First-principles data

- carbon solute at the Σ9 (114)[1-10] coincidence-site-lattice symmetric tilt boundary in bcc tungsten, most stable interstitial site, one solute atom per 0.85 nm²: r2SCAN (remark: this method missed its lab check) ΔE_seg from a bulk W interstitial site (negative = attractive) -3.21 eV